DFT results

Sn3Si4Ge7 (space group R3m), R3m order with 43% unlike pairs by r2SCAN -> energy relative to the R3m order with 29% unlike pairs -0.088 meV/atom